Crystal & Space group & Method & Reflectance at 450 nm [%] & Reflectance at 550 nm [%] & Reflectance at 633 nm [%] & Reflectance at 650 nm [%] \\
\hline
Zr8O2N3 & C2/m & r2SCAN meta-GGA & 44 & 45 & 49 & 50 \\
orthorhombic Al$_{3}$PdRh$_{2}$Zr$_{2}$Hf & Amm2 & r2SCAN meta-GGA & 52 & 58 & 57 & 57 \\
orthorhombic In$_{2}$PtSc$_{3}$ & Cmmm & r2SCAN meta-GGA & 48 & 50 & 51 & 51 \\
orthorhombic Pd$_{3}$IrY$_{4}$ & Pmm2 & r2SCAN meta-GGA & 47 & 51 & 52 & 52 \\
Ni4Rh5 & I4/mmm & r2SCAN meta-GGA & 70 & 74 & 76 & 76 \\
tetragonal AuTa$_{8}$ & I4/mmm & r2SCAN meta-GGA & 50 & 57 & 61 & 62 \\
orthorhombic AuBaF & Cmcm & r2SCAN+rVV10 & 40 & 33 & 29 & 29 \\
tetragonal CuCo$_{2}$Ge & I4/mmm & r2SCAN meta-GGA & 48 & 52 & 55 & 56 \\
orthorhombic Ga$_{5}$RuSc$_{6}$ & Cmmm & r2SCAN meta-GGA & 53 & 54 & 57 & 58 \\
hexagonal CoHf$_{6}$As$_{2}$ & P-62m & r2SCAN meta-GGA & 47 & 48 & 57 & 58 \\
SrPtN & P42/mmc & r2SCAN meta-GGA & 23 & 33 & 50 & 53 \\
hexagonal InLu$_{2}$ & P6$_{3}$/mmc & r2SCAN meta-GGA & 45 & 49 & 62 & 62 \\
tetragonal AlPt$_{4}$Si & P4/mmm & r2SCAN meta-GGA & 59 & 66 & 64 & 65 \\
tetragonal RhNiMnGe & I-4m2 & r2SCAN meta-GGA & 49 & 50 & 51 & 51 \\
orthorhombic ZnRuNiY$_{2}$ & Imm2 & r2SCAN meta-GGA & 56 & 50 & 50 & 51 \\
orthorhombic AlMgCa & Pmmn & r2SCAN meta-GGA & 52 & 68 & 75 & 75 \\
VCr2B2 & P4/mbm & r2SCAN meta-GGA & 54 & 55 & 57 & 57 \\
orthorhombic AgMg$_{5}$Ca$_{6}$ & Cmmm & r2SCAN meta-GGA & 56 & 57 & 60 & 62 \\
tetragonal Pd$_{2}$BaGe$_{2}$ & I4/mmm & r2SCAN meta-GGA & 41 & 62 & 63 & 63 \\
orthorhombic Rh$_{5}$BaSb$_{3}$ & Cmcm & r2SCAN meta-GGA & 53 & 53 & 58 & 58 \\
Sc2TiIr3 & P4/mmm & r2SCAN meta-GGA & 46 & 48 & 58 & 59 \\
Ba2MgIn3Sn4 & P-4m2 & r2SCAN meta-GGA & 61 & 58 & 56 & 55 \\
rhombohedral Al$_{2}$Cu$_{3}$ & R-3m & r2SCAN meta-GGA & 65 & 63 & 62 & 61 \\
orthorhombic Ga$_{3}$Pd & Pnma & r2SCAN meta-GGA & 65 & 69 & 68 & 68 \\